Simulation summary

- monoclinic Ge2SSe [P21/m, monoclinic]: LDA formation energy -0.3 eV/atom